amorphous In-Ga oxide (In:Ga = 1:2), O atom (bonded to 1 In and 2 Ga at 1.84 to 2.16 Å) (the higher in coupling of 2 such), defect-free, quenched sample 5 / HSE06 on r2SCAN geometries (remark: such values missed their lab check; a learned potential made the glass) / ¹⁷O C_Q: 6.25 MHz
low-cristobalite SiO2(101) carrying 4.9 single (Q³) SiOH groups per 100 Å², reaction O-AlMe(OH)* + H2O → O-Al(OH)2* + CH4 (co-reactant's ligand exchange; following O-H* + AlMe3 → O-AlMe2* + CH4 and then O-AlMe2* + H2O → O-AlMe(OH)* + CH4; the grafted Al is bonded to one O and one OH of the surface), 1.63 nm² cell / transition-state theory on HSE06-D3(BJ)//r2SCAN+rVV10 with a CCSD(T) cluster correction (remark: r2SCAN+rVV10 missed its lab check on barriers) / base-10 logarithm of the forward reaction rate (s⁻¹ per vacant site) for the gaseous reactant at 1 Torr and 200 °C: -3.4 / base-10 logarithm of the forward reaction rate (s⁻¹ per vacant site) for the gaseous reactant at 1 Torr and 300 °C: -2.6 / base-10 logarithm of the forward reaction rate (s⁻¹ per vacant site) for the gaseous reactant at 1 Torr and 400 °C: -2.0 / log10 of the rate constant (s⁻¹) for reaction from the adsorbed state at 100 °C: -6.3 / log10 of the rate constant (s⁻¹) for reaction from the adsorbed state at 200 °C: -2.3 / log10 of the rate constant (s⁻¹) for reaction from the adsorbed state at 300 °C: 0.3
beta-Ga2O3 in #12, (v_O–Zr_Ga) defect complex, on the Ga site with 6 O neighbours at a mean 2.00 Å and the O site with 3 Ga neighbours at a mean 1.87 Å, net spin 1 μB at charge +2 and 0 μB at charge +1, in a metastable form at charge +2 / r2SCAN + one-dimensional multiphonon theory with HSE06 coupling (remark: one charge is never the lowest (negative U); the pair isn't bound at some charges; the host also self-traps holes; from an extrapolated curve; the repulsion is overstated; such values missed their lab check badly, and real capture can be far faster) / hole-capture cross section of the +1 charge state at 300 K, direct multiphonon process: 5.2e-21 cm²
CNC(CH3)NC(ads) → CNC(CH2)NC(ads) + H(ads) on the Ni(111) surface / rev-vdW-DF2 / TS C···H distance (bond cleavage): 1.83 Å / magnitude of the TS imaginary frequency with the slab atoms held fixed: 422 cm-1 / net charge on the adsorbate at the saddle point (Bader partitioning): -0.82 e / zero-point vibrational energy correction to the forward reaction barrier: -0.21 eV
gallium zinc oxide (amorphous, 1 Ga per 1 Zn), Zn atom (bonded to 3 O; to 4 O without the defect; 2.27 Å from the defect) at an O vacancy (charge +2; the missing O was bonded to 4 Zn; nearest metals Zn at 2.3 Å, Zn at 2.5 Å, Zn at 2.7 Å, Zn at 2.7 Å and Ga at 3.3 Å) / DFT (r2SCAN) (remark: such values missed their lab check; a learned potential made the glass) / ⁶⁷Zn quadrupole coupling constant (C_Q): 50.9 MHz / η (EFG): 0.20
W2C in #162, Au diffusion via vacancies, on W's site, paired with a vacancy of W / RPBE on r2SCAN geometries (remark: not checked against measurements; activation energies built on it missed their lab check) / diffusion barrier along [001]: 3.29 eV / upper bound on the 3D migration barrier: 3.35 eV / highest transition-state energy among the impurity hops, referenced to the ground-state impurity–vacancy complex: 2.45 eV
dissociation of adsorbed CH3CH2CHC into CH3CHCHC* and H* on Al-terminated Ni2Al3(10-11) / rev-vdW-DF2 (remark: not checked against measurements) / reaction energy E_rxn, non-interacting separate adsorbates: 0.08 eV
In-Ga-Zn oxide (amorphous, 1:1:2 metal atomic ratio), O atom (bonded to 1 In, 1 Ga and 1 Zn; 2.72 Å from the defect) at an O vacancy holding one H (charge -1; as H on metal; the missing O was bonded to 1 Ga and 2 Zn; nearest metals Zn at 1.6 Å, Ga at 1.7 Å, Zn at 2.1 Å, Zn at 3.2 Å and Ga at 3.3 Å) / HSE06 on r2SCAN geometries (remark: such values missed their lab check; a learned potential made the glass; it may ionize in a larger cell; metals trap two of the electrons, and in HSE06 such forms are almost never as stable as charge +1) / ¹⁷O C_Q: 5.97 MHz
reactant complex (RC) for the ligand-exchange reaction InCl3 + BBr3 → InBrCl2 + BBr2Cl in the gas phase, singlet / PBE0-D3(BJ)//ωB97X-D3(BJ) (remark: not checked against measurements) / H(298 K) − ΣH(free reactants, 298 K): -32.0 kJ/mol
otherwise bare GaN(11-20) surface, reaction N2H4(g) + Cl* → N2H3* + HCl(g) (exchange with a surface group; the molecule's H atom bonds to the surface group's Cl atom, and the rest of the molecule stays on the surface) at a surface Ga atom, a neighbouring N bears H, 1.14 nm² cell / RPBE//r2SCAN+rVV10 (remark: not checked against measurements) / energy change on reactant adsorption (adsorbed minus separated): -1.24 eV / E(separated products) − E(separated reactants): 0.74 eV
β-Si3N4 in #176, Tc_Si, net spin 1 μB at charge +2 and 2 μB at charge +1 / HISS (remark: such values missed their lab check) / relaxation energy in charge state +2, from the equilibrium geometry of charge state +1: 0.76 eV / Huang–Rhys factor S for relaxation in charge state +2 from the geometry of charge state +1: 13 / effective phonon energy at charge +2, +2/+1 configuration coordinate: 48 meV / relaxation energy in charge state +1, from the equilibrium geometry of charge state +2: 0.79 eV / Huang–Rhys factor S for relaxation in charge state +1 from the geometry of charge state +2: 13 / effective phonon energy at charge +1, +2/+1 configuration coordinate: 49 meV
the gas-phase protolysis SiClI3 + HI → SiI4 + HCl / ωB97X-D3(BJ) / entropy of activation at 298 K and 1 bar (singlet pathway, from separated reactants): -146.3 J/(mol K) / ZPVE term in the enthalpy barrier for the singlet channel with respect to infinitely separated reactants: -0.5 kJ/mol
NbN in #187, Cl at a vacancy trap on the N sublattice, Cl next to 6 Nb and 8 N, including the vacancy's formation, Cl taken from HCl with release of H2, removed N referred to the pure element / r2SCAN+rVV10 on rescaled r2SCAN geometries (remark: not checked against measurements) / solution energy E_sol excluding zero-point energy: 5.32 eV / solution energy including r2SCAN zero-point energy: 5.35 eV
the reaction CHC(O)CHC(CH)O* → CHC(O)CC(CH)O* + H* on Ir(100) / RPBE//rev-vdW-DF2 (remark: not checked against measurements) / reaction energy E_rxn, non-interacting separate adsorbates: -0.75 eV
Ti2CN in #141, O at a vacancy trap on the C sublattice, O next to 6 Ti, one N atom moved from its own site to a site of C / r2SCAN+rVV10 on rescaled r2SCAN geometries (remark: not checked against measurements; the lowest interstitial has a host atom off its site, which may take a high barrier to reach; in the undisturbed crystal it would dissolve less, bind to vacancies much more strongly and perhaps move faster; the lone vacancy reconstructs, with one N atom moved from its own site to a site of C) / ZPE-uncorrected E_bind(O_i–vacancy) with attraction taken as positive: 5.76 eV / O–vacancy binding energy (relative to interstitial O, positive for attraction, with r2SCAN ZPE correction): 5.77 eV
MgZn3Se4 in #215, Sr_Mg, an ordered alloy / DD-RSH-CAM / transition level (+2/0) above E_v: 0.31 eV / transition level (+2/0) below E_c: 3.06 eV
CH3OH(ads) → CH2OH(ads) + H(ads) on Mo(110) at a CO precoverage of 7.1 nm⁻², 1.12 nm² cell / rev-vdW-DF2 (remark: this method missed its lab check on clean surfaces' barriers) / E_a from the adsorbed reactant: 0.76 eV / reverse barrier referenced to the products adsorbed separately: 0.72 eV / E_TS(covered) − E_TS(clean), both relative to the gas phase: -0.26 eV
amorphous In-Ga-Zn oxide (In:Ga:Zn = 3:2:1), In atom (with a share of the trapped electrons; neighbours O at 2.17, 2.24, 2.26, 2.27 and 2.31 Å; nearest metal In at 3.09 Å; 1.74 Å from the defect) at an O vacancy (charge 0; the missing O was bonded to 2 In and 1 Ga; nearest metals In at 1.7 Å, In at 1.9 Å, Ga at 2.6 Å, Ga at 3.1 Å and Ga at 3.4 Å) / LAK on r2SCAN geometries (remark: such values missed their lab check, which had only other elements; a learned potential made the glass) / C_Q(¹¹⁵In): 191 MHz / η (EFG): 0.31
In-Ga-Zn oxide (amorphous, 2:1:3 metal atomic ratio), O atom (bonded to 1 In and 3 Zn at 1.89 to 2.11 Å), defect-free, quenched sample 4 / DFT (r2SCAN) (remark: such values missed their lab check; a learned potential made the glass) / ¹⁷O C_Q: 2.31 MHz / η (EFG): 0.69
In-Ga-Zn oxide (amorphous, 1:4:1 metal atomic ratio), 11 non-hydroxyl O atoms (those within 4 Å of the defect) at interstitial H (charge -1; as a hydroxyl; nearest metals Ga at 2.4 Å, Ga at 2.6 Å, Zn at 2.7 Å, Ga at 2.8 Å and In at 3.0 Å) / DFT (r2SCAN) (remark: not checked against measurements; a learned potential made the glass; it may ionize in a larger cell; metals trap two of the electrons, and in HSE06 such forms are almost never as stable as charge +1; without the cell's charged background, about 0.2 eV higher per unit of positive charge) / average initial-state O 1s core-level binding energy shift relative to the same atoms in the defect-free structure: -0.08 eV
hydroxylated (0001) surface of wurtzite ZnO with 5.6 bridging OH groups per nm², Ga atom (in CH3Ga; bonded to C, and to 3 O of the surface) of the adsorbed product of the step O-H* + O-GaMe2* → (O)2GaMe* + CH4 (earlier: GaMe3 binds at O-H and loses Me as CH4), coverage 0.92 per nm² / r2SCAN ΔSCF on r2SCAN+rVV10 geometries (remark: its lab check passed, but had no case like this; the slab has an unscreened polarization field; the slab's own field lowers the top's lines by roughly 0.2 eV against the substrate's; its calibration, in a metal, may not carry over; the product may have lower forms) / BE(Ga 2p3/2) relative to E_vac of the surface prior to adsorption (single-line experimental calibration): 1119.90 eV
unsupported 6-cation-layer HfO2 (001) slab cleaved from the antipolar Pbca phase, indexed on a 10.0 × 5.2 × 5.0 Å cell, bare, doped with 1 Si for Hf per 52 Å² cell, dopants in the outermost cation layer / LDA on r2SCAN+rVV10 geometries (remark: not checked against measurements) / ΔE_sol (reactant α-cristobalite, product m-HfO2): -0.626 eV per Si / change in vacuum-level offset upon doping (face nearer the dopants minus far face): -1.23 eV
gas-phase dissociative ionization e⁻ + GaMe2(SiCl3) → GaMe2⁺ + SiCl3 + 2 e⁻ / CCSD(T)//ωB97X-D3(BJ) (remark: not checked against measurements) / 0 K thermochemical limit for the reaction: 9.13 eV
zinc-blende ZnSe in #216, Sb_Se, charge -1, no free-carrier scattering, 1e20 defects/cm³ / r2SCAN + T-matrix and Boltzmann transport (remark: this method missed its lab check on dopants that give free carriers; the change in the bonds probably reaches beyond the atoms calculated) / lattice thermal conductivity κ_L at 300 K in the mass-only approximation for defect scattering: 17.3 W/(m K)